1. RhVO₄ (space group Pnc2): HSE computed smallest direct gap 1.74 eV
2. K₃CuSb₂ (space group P2₁/c): HSE computed smallest direct gap 1.20 eV, computed E_g (with SOC) 1.13 eV